Computed values

Co3Ge2 (space group P4/mmm, No. 123)
functional: r2SCAN
density: 8.961 g/cm³
mean distance to the nearest neighbour: 2.483 Å
lattice constant a: 2.897 Å
lattice constant c: 14.23 Å
mean distance from the Ge site to its 8 nearest neighbours: 2.501 Å

MnPbTeO6 (space group P312, No. 149)
functional: PBEsol
remark: not the ground state
net moment: 0.3 μB/atom

TaVW2 (space group Fm-3m, No. 225)
functional: vdW-DF2
remark: without LO-TO splitting
top optical phonon: 237 cm-1

Ru4NiAl5 (space group C2/m, No. 12), uniaxial [010] strain of +3%
functional: HSE06
density of states within about 0.2 eV of the Fermi level: 0.241 states/eV per atom
energy relative to the unstrained cell: 11.32 meV/atom
uniaxial stress, positive in tension: 9.330 GPa

Ga4Al3P4As3 (space group R3m, No. 160)
functional: PBEsol
remark: doubtful
mean electron mass: 0.14 m_e

ZnInSiN3 (space group Cc), on the lattice of ZnInGeN3
functional: HSE06
mean electron mass: 0.23 m_e

FeNiAg2 (space group P4mm, No. 99)
functional: PET-OMat-S (machine-learned potential)
elastic constant C44: 52.98 GPa
Poisson's ratio (Hill average): 0.347
longitudinal speed of sound in a polycrystal: 4.158 km/s
transverse speed of sound in a polycrystal: 2.012 km/s
elastic Debye temperature: 275.6 K

Li2MgCdBi2 (space group P-4m2, No. 115)
functional: MACE-MPA-0+D3(BJ) (machine-learned potential)
volume: 25 Å³/atom